Calculated properties

Task: estimate the r²SCAN on HSE06 geometries result for La on Hf's site next to interstitial H in monoclinic HfO2 (space group P21/c) (charge -1, spin 1/2, about C1 symmetry, nucleus: La with 7 O at 2.24 to 2.48 Å and 1 H at 2.83 Å, part of the defect, 3.51 Å from the atom with the most spin) (remark: hardly checked against measurements for such a metal; this charge is never the stable one; the isotropic part lacks core polarization).
Answer: ¹³⁹La isotropic hyperfine coupling constant -2.00 MHz and anisotropic ¹³⁹La hyperfine coupling constant b (A∥ = a + 2b) 0.83 MHz

Q: What does r²SCAN on HSE06 geometries give for a missing oxygen atom in hexagonal lanthanum oxide (charge -2, spin 1, on the O site with 4 La at a mean 2.39 Å, about C3v symmetry, nucleus: La with 6 O at 2.42 to 2.81 Å, with the most spin) (remark: hardly checked against measurements for such a metal; the orbital term is left out, and may be large; the isotropic part lacks core polarization)?
A: The ¹³⁹La isotropic hyperfine coupling constant is 254 MHz and the anisotropic ¹³⁹La hyperfine coupling constant b (A∥ = a + 2b) is 4.08 MHz.